LAK on r2SCAN geometries run on amorphous oxide of Ga and Zn in the atomic ratio 5:1, Ga atom (with a share of the trapped electrons; neighbours O at 1.87, 1.91 and 1.97 Å; nearest metal Ga at 2.40 Å; 1.56 Å from the defect) at an O vacancy holding one H (charge -1; as H on metal; the missing O was bonded to 3 Ga; nearest metals Ga at 1.6 Å, Ga at 1.7 Å, Ga at 2.1 Å, Ga at 3.2 Å and Ga at 3.6 Å) (remark: such values missed their lab check; a learned potential made the glass; metals trap two of the electrons) finished: ⁷¹Ga quadrupolar coupling constant C_Q = -33.0 MHz, EFG tensor asymmetry = 0.70
HSE06 hybrid DFT run on aluminum nitride, magnesium incorporated on the aluminum sublattice paired with scandium incorporated on the aluminum sublattice, charge 0, spin 1/2, about Cs symmetry, nucleus: N with 2 Al at 1.84 Å, 1 Mg at 1.99 Å and 1 Sc at 2.05 Å, 3.22 Å from the atom with the most spin finished: smallest-magnitude principal value of the ¹⁴N hyperfine tensor = -0.84 MHz, ¹⁴N HFC principal value Aii (second largest in magnitude) = -0.91 MHz, principal ¹⁴N hyperfine coupling constant of largest magnitude = 11.3 MHz, core-polarization correction to the ¹⁴N Fermi-contact hyperfine coupling = -3.99 MHz
RPBE//rev-vdW-DF2 run on Si₃H₈(ads) → SiH₃SiH₂SiH₂(ads) + H(ads) on Si-terminated CoSi₂(111), acac-precovered at 3.4 nm⁻², 1.49 nm² cell, acac: acetylacetonate (remark: the layer has a lower arrangement that the search missed; the reactant is unbound in this method, so this means little) finished: barrier height from the adsorbed reactant to the transition state = 2.52 eV
r2SCAN molecular dynamics run on gallium(III) nitride in P6₃mc, PKA on the Ga sublattice, wurtzite-type, 192-atom supercell at 0 K, recoil atom 4-fold coordinated by N, moving toward one bonding partner ~3° off their bond axis, 3° from head-on with a bonding partner, polar angle 108° from c, N atom 1.9 Å along the launch line and 0.1 Å off it (remark: not checked against measurements; from the kinematics of one head-on collision with a free atom) finished: minimum hydrogen ion kinetic energy to reach the recoil threshold for any stable defect = 463 eV, minimum helium ion kinetic energy to reach the recoil threshold for any stable defect = 127 eV, minimum boron ion kinetic energy to reach the recoil threshold for any stable defect = 55.9 eV, minimum fluorine ion kinetic energy to reach the recoil threshold for any stable defect = 38.6 eV, minimum argon ion kinetic energy to reach the recoil threshold for any stable defect = 28.1 eV, minimum arsenic ion kinetic energy to reach the recoil threshold for any stable defect = 26.0 eV